Calculated properties

r²SCAN gives interstitial O at the Σ9 (221)[1-10] symmetric tilt grain boundary in CsCl-type RuAl (one solute atom per 0.80 nm²) (remark: not checked against measurements) a ΔE_seg for the preferred segregation site, vs an interstitial site in bulk RuAl (<0 = bound) of -1.29 eV.